* CN-covered Mo(321), simulation cell of 1.11 nm² in the surface plane: r2SCAN+rVV10//rev-vdW-DF2 (remark: the surface itself rearranges; a forced packing, past saturation) mean formation energy per adsorbate (11.7 per nm², against CH4(g), NH3(g) and H2(g)) 1.63 eV, mean formation energy per adsorbate (12.6 per nm², against CH4(g), NH3(g) and H2(g)) 1.85 eV
* adlayer of Cp on Si-terminated C54-TiSi2(111), simulation cell of 1.82 nm² in the surface plane: RPBE//rev-vdW-DF2 (remark: not checked against measurements; the surface itself rearranges; at best metastable in rev-vdW-DF2) mean formation energy per adsorbate (5.5 per nm², against CH4(g) and H2(g)) 7.81 eV
* an adlayer of IrCp on Ir(111), 1.61 nm² cell: r2SCAN+rVV10//rev-vdW-DF2 (remark: not checked against measurements) mean formation energy per adsorbate (4.3 per nm², against Ir(s), CH4(g) and H2(g)) 5.83 eV
* Nb overlayer of adatoms on Si-terminated NbSi2(10-12), simulation cell of 1.53 nm² in the surface plane: optB88-vdW//rev-vdW-DF2 (remark: not checked against measurements) mean formation energy per adsorbate (0.7 per nm², against Nb(s)) 0.38 eV
* adlayer of TiCp on Al-terminated Al3Ti(110), simulation cell of 1.4 nm² in the surface plane: r2SCAN+rVV10//rev-vdW-DF2 (remark: not checked against measurements; may include the slab's own magnetism; the program warned about an electronic state) mean formation energy per adsorbate (1.4 per nm², against Ti(s), CH4(g) and H2(g)) 4.39 eV
* N(CH3)2-covered W(110), simulation cell of 1.14 nm² in the surface plane: rev-vdW-DF2 (remark: lies above a mixture of thinner and denser layers in rev-vdW-DF2) mean formation energy per adsorbate (4.4 per nm², against CH4(g), NH3(g) and H2(g)) 0.76 eV
* CH3O adsorbed on Ni-terminated δ-Ni2Si(100) (axes b < a < c), simulation cell of 1.05 nm² in the surface plane: r2SCAN+rVV10//rev-vdW-DF2 (remark: not checked against measurements; the surface itself rearranges; at best metastable in rev-vdW-DF2) mean formation energy per adsorbate (11.5 per nm², against CH4(g), H2O(g) and H2(g)) 1.13 eV
* SiF-covered Rh(111), simulation cell of 1.01 nm² in the surface plane: RPBE//rev-vdW-DF2 (remark: the surface itself rearranges) mean formation energy per adsorbate (11.9 per nm², against HF(g), SiH4(g) and H2(g)) -1.98 eV
* F adlayer on the Si-terminated t-WSi2(112) surface, simulation cell of 1.24 nm² in the surface plane: rev-vdW-DF2 (remark: not checked against measurements; the surface itself rearranges) mean formation energy per adsorbate (7.2 per nm², against F2(g)) -4.12 eV, mean formation energy per adsorbate (9.6 per nm², against F2(g)) -4.00 eV, mean formation energy per adsorbate (12.1 per nm², against F2(g)) -3.91 eV, mean formation energy per adsorbate (14.5 per nm², against F2(g)) -3.83 eV, mean formation energy per adsorbate (16.9 per nm², against F2(g)) -3.80 eV
* NH2-covered Ru(0001), simulation cell of 1.02 nm² in the surface plane: rev-vdW-DF2 mean formation energy per adsorbate (1.0 per nm², against NH3(g) and H2(g)) -0.75 eV, mean formation energy per adsorbate (3.9 per nm², against NH3(g) and H2(g)) -0.68 eV, mean formation energy per adsorbate (7.9 per nm², against NH3(g) and H2(g)) -0.67 eV, mean formation energy per adsorbate (9.8 per nm², against NH3(g) and H2(g)) -0.48 eV, mean formation energy per adsorbate (11.8 per nm², against NH3(g) and H2(g)) -0.37 eV, mean formation energy per adsorbate (12.8 per nm², against NH3(g) and H2(g)) -0.21 eV
* an adlayer of atomic N on Ni(111), 0.85 nm² cell: rev-vdW-DF2 (remark: not checked against measurements; the surface itself rearranges; at best metastable in rev-vdW-DF2) mean formation energy per adsorbate (14.2 per nm², against N2(g)) 0.36 eV
* CN on γ-phase TiAl(110) with Al termination, simulation cell of 1.37 nm² in the surface plane: rev-vdW-DF2 (remark: not checked against measurements; the surface itself rearranges; at best metastable in rev-vdW-DF2; may be far too high, as forms that rebuild the surface were set aside) mean formation energy per adsorbate (14.6 per nm², against CH4(g), NH3(g) and H2(g)) 1.55 eV
* an adlayer of OH on Co(0001), 0.85 nm² cell: optB88-vdW//rev-vdW-DF2 (remark: not checked against measurements; at best metastable in rev-vdW-DF2) mean formation energy per adsorbate (11.8 per nm², against H2O(g) and H2(g)) -0.33 eV, mean formation energy per adsorbate (14.1 per nm², against H2O(g) and H2(g)) -0.21 eV
* overlayer of CH3O species on the NiSi(010) slab terminated by both Ni and Si atoms (bulk axes b < a < c), simulation cell of 1.16 nm² in the surface plane: optB88-vdW//rev-vdW-DF2 (remark: not checked against measurements; the surface itself rearranges; at best metastable in rev-vdW-DF2; may be far too high, as forms that rebuild the surface were set aside) mean formation energy per adsorbate (11.3 per nm², against CH4(g), H2O(g) and H2(g)) 0.45 eV, mean formation energy per adsorbate (12.1 per nm², against CH4(g), H2O(g) and H2(g)) 0.73 eV
* CH3CH(CH2)CH3(ads) on NiAl(110), mixed Al–Ni termination, simulation cell of 0.94 nm² in the surface plane: rev-vdW-DF2 (remark: not checked against measurements) mean formation energy per adsorbate (1.1 per nm², against CH4(g) and H2(g)) 2.56 eV, mean formation energy per adsorbate (2.1 per nm², against CH4(g) and H2(g)) 2.51 eV, mean formation energy per adsorbate (3.2 per nm², against CH4(g) and H2(g)) 2.51 eV, mean formation energy per adsorbate (4.3 per nm², against CH4(g) and H2(g)) 2.52 eV, mean formation energy per adsorbate (5.3 per nm², against CH4(g) and H2(g)) 2.88 eV
* layer of adsorbed CHC on aluminum-terminated Al3Ta (110), simulation cell of 1.4 nm² in the surface plane: r2SCAN+rVV10//rev-vdW-DF2 (remark: not checked against measurements; the surface itself rearranges; may be far too high, as forms that rebuild the surface were set aside) mean formation energy per adsorbate (10.8 per nm², against CH4(g) and H2(g)) 3.97 eV